When Rb2K2Cd2SnSi [Amm2] is calculated with SCAN, the energy of mixing ΔE_mix (reference states: RbKCdSn and RbKCdSi, both in space group Amm2) is 0.560 meV per atom.